* magnesite (MgCO3) [R-3c], +1.5% biaxial strain in the (0001) plane: GLLB-SC theoretical minimum direct energy gap 8.947 eV